Simulation summary

When Tl₃Mn₂CrSe₆ (C2/m) is calculated with DFT (r2SCAN), the DOS(EF) is 0.37 per eV per atom. When C8H6F3N5O2 (P-1) is calculated with DFT (r2SCAN), the r2SCAN gap without SOC is 3.56 eV. We ran r2SCAN shifted to the HSE06 gap on CsBi(SeO₄)₂ (R3̄) and found that its direct absorption edge (α = 1 μm⁻¹) is 4.90 eV, its calculated absorption edge offset above Eg is 0.07 eV, its direct absorption edge (α = 10 μm⁻¹) is 5.29 eV, its optical absorption coefficient for vertical transitions at a wavelength of 589 nm is 0.00 per μm and its η_max of an ideal 0.5 μm thick solar cell (direct transitions only) is 0.0 %. We ran r2SCAN+rVV10 on Ta₃SeBr₇ (P3m1) and found that its minimum tantalum–selenium bond distance d_min is 2.52 Å and its minimum tantalum–bromine bond distance d_min is 2.55 Å. When Y₂Zn₆Sn₃ (P6̄2m) is calculated with DFT (r2SCAN), the formation enthalpy is -0.30 eV per atom. We ran r2SCAN+rVV10 on BiAtCl₄ (C2/c) and found that its formation enthalpy is -0.85 eV per atom. We ran DFT (r2SCAN) on Sc₂RhSn₆ (Cmmm) and found that its scandium electric field gradient (Vzz) is -0.85 ×10²¹ V/m², its EFG asymmetry parameter η at the Sc site is 0.30, its Sc quadrupolar coupling constant CQ (absolute value) is 4.50 MHz and its highest nuclear quadrupole resonance frequency of scandium is 0.957 MHz. We ran r2SCAN+U on Rb₄CuZn₃F₁₂ (I4/mmm) and found that its energy above the hull (EAH) is 8 meV atom⁻¹ and its ρ_calc is 4.97 g/cm3.